{"formula": "BiZn2SbO6", "sg": "R3", "xc": "r2SCAN", "remark": "signs depend on the cell's orientation", "e11 [C/m²]": -0.02, "e14 [C/m²]": 0.04, "e15 [C/m²]": -0.47, "e22 [C/m²]": -0.09, "e31 [C/m²]": -0.64, "e33 [C/m²]": -2.16}